Simulation summary

Task: estimate the r2SCAN+rVV10 result for the reaction P=O + HCl → P(Cl)-OH of one molecule with one P=O bond in amorphous phosphosilicate with a 1:8 phosphorus-to-silicon atom ratio (represented by Si32P4O74) (at one 1.45 Å bond picked as typical, with the attacked P bonded to O at 1.45, O at 1.57, O at 1.57 and O at 1.58 Å, and the double bond's O to 1 P, in the product) (remark: the glass is a bond-switching model).
Answer: QTAIM charge of the attacked P center 3.59 e, AIM charge on the O of the double bond -1.38 e, AIM charge on the chlorine atom from the reactant molecule -0.59 e and AIM charge on the hydrogen atom being transferred 0.65 e